When an O atom (bonded to 2 In and 1 Zn; 3.13 Å from the defect) at an O vacancy holding one H (charge +1; as H on metal; the missing O was bonded to 3 In and 1 Zn; nearest metals Zn at 1.9 Å, In at 2.1 Å, In at 2.5 Å, In at 2.6 Å and Zn at 3.5 Å) in amorphous In-Ga-Zn oxide (In:Ga:Zn = 2:1:1) is calculated with LAK on r²SCAN geometries (remark: such values missed their lab check; a learned potential made the glass), the ¹⁷O quadrupole coupling constant (C_Q) is 6.09 MHz. We ran LAK on r²SCAN geometries on an O atom (bonded to 3 In and 1 Ga; 2.68 Å from the defect) at interstitial H (charge -1; as H on metal; nearest metals In at 2.0 Å, In at 2.0 Å, Zn at 2.4 Å, Zn at 2.9 Å and In at 3.1 Å) in a-InGaZnO₄ at a low density of 5.53 g/cm³ (remark: such values missed their lab check; a learned potential made the glass; usually not the lowest form at this charge) and found that its ¹⁷O quadrupole coupling constant (C_Q) is -2.24 MHz. When an O atom (bonded to 1 In and 2 Ga; 2.55 Å from the defect) at interstitial H (charge -1; as H on metal; nearest metals Ga at 1.7 Å, In at 2.3 Å, Ga at 2.5 Å, In at 2.8 Å and In at 3.1 Å) in amorphous In-Ga oxide (In:Ga = 1:5) is calculated with DFT (r2SCAN) (remark: such values missed their lab check; a learned potential made the glass; usually not the lowest form at this charge), the ¹⁷O quadrupole coupling constant (C_Q) is 3.70 MHz and the asymmetry parameter η of the electric field gradient tensor is 0.44. When an O atom (bonded to 1 In and 2 Ga at 1.85 to 2.15 Å) in amorphous oxide with a metal composition of In:Ga:Zn = 2:2:1 (quenched sample no. 3, free of defects) is calculated with DFT (r2SCAN) (remark: such values missed their lab check; a learned potential made the glass), the ¹⁷O quadrupole coupling constant (C_Q) is 4.10 MHz and the asymmetry parameter η of the electric field gradient tensor is 0.35. We ran HSE06 on r²SCAN geometries on an O atom (bonded to 1 In and 2 Zn; 4.00 Å from the defect) at an O vacancy holding one H (charge -1; as H on metal; the missing O was bonded to 1 In, 2 Ga and 1 Zn; nearest metals Ga at 1.3 Å, In at 1.7 Å, Zn at 2.7 Å, Ga at 3.1 Å and Zn at 3.3 Å) in amorphous oxide with a metal composition of In:Ga:Zn = 2:1:3 (remark: such values missed their lab check; a learned potential made the glass; metals trap two of the electrons, and in HSE06 such forms are almost never as stable as charge +1) and found that its ¹⁷O quadrupole coupling constant (C_Q) is 5.27 MHz. We ran LAK on r²SCAN geometries on an O atom (bonded to 1 In, 1 Ga and 2 Zn at 1.91 to 2.21 Å) in amorphous oxide with a metal composition of In:Ga:Zn = 4:2:3 (quenched sample no. 2, free of defects) (remark: such values missed their lab check; a learned potential made the glass) and found that its ¹⁷O quadrupole coupling constant (C_Q) is 2.60 MHz. When an O atom (bonded to 2 In and 1 Ga at 1.84 to 2.09 Å) in amorphous oxide with a metal composition of In:Ga:Zn = 1:1:2 (quenched sample no. 1, free of defects) is calculated with LAK on r²SCAN geometries (remark: such values missed their lab check; a learned potential made the glass), the ¹⁷O quadrupole coupling constant (C_Q) is 4.51 MHz. When an O atom (bonded to 1 In, 2 Ga and 1 Zn; 3.17 Å from the defect) at interstitial H (charge -1; as a hydroxyl; nearest metals Zn at 2.3 Å, Ga at 2.4 Å, Zn at 2.9 Å, In at 2.9 Å and Ga at 3.0 Å) in amorphous In-Ga-Zn oxide (In:Ga:Zn = 1:2:1) is calculated with LAK on r²SCAN geometries (remark: such values missed their lab check; a learned potential made the glass; metals trap two of the electrons, and in HSE06 such forms are almost never as stable as charge +1; includes a lasting rearrangement of the glass), the ¹⁷O quadrupole coupling constant (C_Q) is -3.08 MHz. When an O atom (bonded to 2 In and 2 Zn; 3.26 Å from the defect) at interstitial H (charge -1; as a hydroxyl; nearest metals Zn at 2.4 Å, In at 2.5 Å, In at 2.6 Å, In at 2.9 Å and In at 3.1 Å) in amorphous oxide with a metal composition of In:Ga:Zn = 5:1:3 is calculated with LAK on r²SCAN geometries (remark: such values missed their lab check; a learned potential made the glass; it may ionize in a larger cell; metals trap two of the electrons, and in HSE06 such forms are almost never as stable as charge +1; includes a lasting rearrangement of the glass), the ¹⁷O quadrupole coupling constant (C_Q) is 3.00 MHz. We ran HSE06 on r²SCAN geometries on an O atom (bonded to 1 In and 2 Ga at 1.89 to 2.16 Å) in amorphous oxide with a metal composition of In:Ga:Zn = 1:3:2 (quenched sample no. 1, free of defects) (remark: such values missed their lab check; a learned potential made the glass) and found that its ¹⁷O quadrupole coupling constant (C_Q) is 4.73 MHz. When an O atom (bonded to 1 Ga and 3 Zn at 1.87 to 2.14 Å) in amorphous oxide with a metal composition of In:Ga:Zn = 1:1:4 (quenched sample no. 1, free of defects) is calculated with r²SCAN with semicore states (remark: such values missed their lab check; a learned potential made the glass), the ¹⁷O quadrupole coupling constant (C_Q) is 2.70 MHz. We ran HSE06 on r²SCAN geometries on an O atom (bonded to 2 In and 1 Zn; 2.96 Å from the defect) at an O vacancy holding two H (charge 0; as two H on metals; the missing O was bonded to 2 In and 2 Zn; nearest metals In at 2.2 Å, In at 2.2 Å, Zn at 2.6 Å, Zn at 3.1 Å and In at 3.7 Å) in amorphous In-Ga-Zn oxide (In:Ga:Zn = 2:1:2) (remark: such values missed their lab check; a learned potential made the glass) and found that its ¹⁷O quadrupole coupling constant (C_Q) is 5.95 MHz. We ran LAK on r²SCAN geometries on an O atom (bonded to 1 In, 1 Ga and 1 Zn at 1.81 to 2.17 Å) (the lower in coupling of 2 such) in amorphous oxide with a metal composition of In:Ga:Zn = 3:1:2 (quenched sample no. 7, free of defects) (remark: such values missed their lab check; a learned potential made the glass) and found that its ¹⁷O quadrupole coupling constant (C_Q) is 4.14 MHz. When an O atom (bonded to 3 Ga at 1.80 to 2.08 Å) in amorphous Ga2O3 (defect-free, quenched sample 1) is calculated with LAK on r²SCAN geometries (remark: such values missed their lab check; a learned potential made the glass), the ¹⁷O quadrupole coupling constant (C_Q) is -3.83 MHz. When an O atom (bonded to 1 Ga and 3 Zn at 1.85 to 2.17 Å) in gallium zinc oxide (amorphous, 1 Ga per 2 Zn) (quenched sample no. 2, free of defects) is calculated with LAK on r²SCAN geometries (remark: such values missed their lab check; a learned potential made the glass), the ¹⁷O quadrupole coupling constant (C_Q) is 2.27 MHz. When an O atom (bonded to 4 In at 2.10 to 2.35 Å) in indium zinc oxide (amorphous, 5 In per 1 Zn) (quenched sample no. 1, free of defects) is calculated with DFT (r2SCAN) (remark: such values missed their lab check; a learned potential made the glass), the ¹⁷O quadrupole coupling constant (C_Q) is -3.06 MHz and the asymmetry parameter η of the electric field gradient tensor is 0.47. We ran HSE06 on r²SCAN geometries on an O atom (bonded to 3 Ga; 2.71 Å from the defect) at an O vacancy holding one H (charge -1; as H on metal; the missing O was bonded to 4 Ga; nearest metals Ga at 1.7 Å, Ga at 2.0 Å, Ga at 2.2 Å, Ga at 2.2 Å and Ga at 3.3 Å) in indium gallium oxide (amorphous, 1 In per 2 Ga) (remark: such values missed their lab check; a learned potential made the glass; it may ionize in a larger cell; metals trap two of the electrons, and in HSE06 such forms are almost never as stable as charge +1) and found that its ¹⁷O quadrupole coupling constant (C_Q) is 6.75 MHz. When an O atom (bonded to 4 In; 3.73 Å from the defect) at an O vacancy (charge +2; the missing O was bonded to 3 In; nearest metals In at 2.3 Å, In at 2.3 Å, In at 2.5 Å, In at 3.1 Å and In at 3.2 Å) in amorphous oxide with a metal composition of In:Ga:Zn = 10:1:1 is calculated with DFT (r2SCAN) (remark: such values missed their lab check; a learned potential made the glass), the ¹⁷O quadrupole coupling constant (C_Q) is -2.53 MHz and the asymmetry parameter η of the electric field gradient tensor is 0.52. We ran HSE06 on r²SCAN geometries on an O atom (bonded to 3 In at 2.05 to 2.22 Å) in amorphous In-Ga-Zn oxide (In:Ga:Zn = 4:1:1) (defect-free, quenched sample 2) (remark: such values missed their lab check; a learned potential made the glass) and found that its ¹⁷O quadrupole coupling constant (C_Q) is 5.95 MHz. When an O atom (bonded to 2 In and 2 Ga at 1.97 to 2.22 Å) in amorphous oxide with a metal composition of In:Ga:Zn = 2:3:1 (quenched sample no. 2, free of defects) is calculated with DFT (r2SCAN) (remark: such values missed their lab check; a learned potential made the glass; the sign means little, as η is near 1), the ¹⁷O quadrupole coupling constant (C_Q) is -2.28 MHz and the asymmetry parameter η of the electric field gradient tensor is 0.90. When an O atom (bonded to 2 Ga and 2 Zn; 3.50 Å from the defect) at an O vacancy (charge +2; the missing O was bonded to 3 Ga; nearest metals Ga at 2.4 Å, Ga at 2.5 Å, Ga at 2.6 Å, Ga at 2.8 Å and Zn at 3.0 Å) in amorphous Ga-Zn oxide (Ga:Zn = 2:1) is calculated with LAK on r²SCAN geometries (remark: such values missed their lab check; a learned potential made the glass; includes a lasting rearrangement of the glass), the ¹⁷O quadrupole coupling constant (C_Q) is -2.95 MHz. We ran LAK on r²SCAN geometries on an O atom (bonded to 4 In; 3.57 Å from the defect) at an O vacancy holding one H (charge -1; as H on metal; the missing O was bonded to 3 In and 1 Ga; nearest metals Ga at 1.4 Å, In at 2.0 Å, In at 2.5 Å, In at 3.6 Å and Ga at 3.9 Å) in amorphous oxide with a metal composition of In:Ga:Zn = 3:1:1 (remark: such values missed their lab check; a learned potential made the glass; metals trap two of the electrons, and in HSE06 such forms are almost never as stable as charge +1) and found that its ¹⁷O quadrupole coupling constant (C_Q) is -2.14 MHz. We ran HSE06 on r²SCAN geometries on an O atom (bonded to 2 Ga and 2 Zn; 3.18 Å from the defect) at interstitial H (charge -1; as H on metal; nearest metals Ga at 1.7 Å, Ga at 2.0 Å, Ga at 2.5 Å, Zn at 2.9 Å and Ga at 3.1 Å) in gallium zinc oxide (amorphous, 5 Ga per 1 Zn) (remark: such values missed their lab check; a learned potential made the glass; usually not the lowest form at this charge) and found that its ¹⁷O quadrupole coupling constant (C_Q) is -4.66 MHz. We ran DFT (r2SCAN) on an O atom (bonded to 3 In and 1 Zn; 3.30 Å from the defect) at an O vacancy holding one H (charge +1; as H on metal; the missing O was bonded to 3 In and 1 Zn; nearest metals Zn at 2.2 Å, In at 2.2 Å, In at 2.3 Å, In at 2.3 Å and Zn at 3.4 Å) in indium zinc oxide (amorphous, 2 In per 1 Zn) (remark: such values missed their lab check; a learned potential made the glass) and found that its ¹⁷O quadrupole coupling constant (C_Q) is 2.74 MHz and its asymmetry parameter η of the electric field gradient tensor is 0.83. When an O atom (bonded to 2 In and 2 Ga at 1.88 to 2.31 Å) in indium gallium oxide (amorphous, 1 In per 1 Ga) (quenched sample no. 2, free of defects) is calculated with DFT (r2SCAN) (remark: such values missed their lab check; a learned potential made the glass), the ¹⁷O quadrupole coupling constant (C_Q) is -2.82 MHz and the asymmetry parameter η of the electric field gradient tensor is 0.59.